Computed values

Within PBEsol on r2SCAN+rVV10 geometries, a shorted capacitor of polar (Pca21) Hf0.5Zr0.5O2 (001) between RuAl(110) electrodes (8 cation planes thick, ordered alloy, CsCl-type RuAl strained to fit the film, abrupt single-domain model, polarization counted from cubic fluorite, with 1/2 H added for each outermost cation at its top interface, polarized away from the top interface) (remark: not checked against measurements; includes any change in the interface's reconstruction) is found to have a H incorporation energy at the interface vs. the stoichiometric interface and H2 at 0 K (uncorrected) of -0.69 eV per H added.

a short-circuited TiN(111)/Al0.67Sc0.33N(0001)/TiN(111) capacitor with a wurtzite film and Ti-terminated electrodes (8 cation planes thick, ordered alloy with zigzag chains of the rarer cation, rock-salt TiN strained to fit the film, abrupt single-domain model, with 1/3 H added for each outermost cation at its top interface, polarized toward the top interface) was studied in PBEsol on r2SCAN+rVV10 geometries (remark: not checked against measurements; the electrode is strained by up to 5.6%; includes any change in the interface's reconstruction), where its H incorporation energy at the interface vs. the stoichiometric interface and H2 at 0 K (uncorrected) equals -1.08 eV per H added.